First-principles data

We ran r2SCAN+rVV10//rev-vdW-DF2 on the surface reaction SiH(CH3)3(ads) → SiH(CH3)2(ads) + CH3(ads) on Ru(0001) at an initial CH3 coverage of 5.9 nm⁻² (in-plane cell area 1.02 nm²) (remark: the same calculation in rev-vdW-DF2 missed its lab check on clean surfaces' barriers; an adsorbed state may be short-lived; only an estimate, as no saddle converged) and found that its reaction barrier measured from the adsorbed reactant is 0.49 eV.
When HCOOH* → HCO* + OH* on C6H6/Mo(321) (C6H6 precoverage = 1.2 nm⁻²) (in-plane cell area 1.67 nm²) is calculated with RPBE//rev-vdW-DF2, the reaction barrier measured from the adsorbed reactant is 0.49 eV and the activation energy of the reverse reaction from the separately adsorbed products is 1.96 eV.
When the Co(CO)3(NO)* → Co(CO)2(NO)* + CO* step on a mixed Al/Co-terminated CoAl(110) slab carrying 2.2 co-adsorbed CH3CH(CH2)CH3 per nm² (in-plane cell area 0.91 nm²) is calculated with RPBE//rev-vdW-DF2 (remark: an adsorbed state may be short-lived; it may split as it lands; the saddle is mainly another motion than the bond's breaking; the top lies below the separated reactants or products), the reaction barrier measured from the adsorbed reactant is -0.02 eV.
We ran r2SCAN+rVV10//rev-vdW-DF2 on the reaction Ir(C2H4)2(Cp)* → Ir(cyclo[CCHCHCHCH])(C2H4)2* + H* on Ir(211) precovered with 1.6 (Cp) per nm² (in-plane cell area 1.82 nm²) (remark: the same calculation in rev-vdW-DF2 missed its lab check on clean surfaces' barriers; an adsorbate's ring lies on the surface, and has nearly left its metal) and found that its reaction barrier measured from the adsorbed reactant is 0.32 eV.